| compound | symmetry | system | method | Seebeck coefficient S at room temperature and doping concentration 1e+18 cm⁻³ [μV K⁻¹] | Seebeck coefficient S at room temperature and doping concentration 1e+19 cm⁻³ [μV K⁻¹] | Seebeck coefficient S at room temperature and doping concentration 1e+20 cm⁻³ [μV K⁻¹] | Seebeck coefficient S at room temperature and doping concentration 1e+21 cm⁻³ [μV K⁻¹] |
|---|---|---|---|---|---|---|---|
| Hf3O3N2 | #8 | holes in the valence band | r²SCAN+SOC | 661 | 463 | 273 | 110 |
| BaLa2O4 | Cmcm | holes | r²SCAN+SOC | 721 | 523 | 327 | 143 |